DFT results

We ran RPBE on r2SCAN geometries on amorphous Cu₅₀Zr₅₀ with one added Ru atom (relaxed from the largest voids, mean over sites) (remark: the same calculation in r2SCAN missed its lab check; a learned potential made the glass; some hops end in hardly any well; single hops understate the barrier to diffusion) and found that its lowest single-hop migration barrier is 0.52 eV.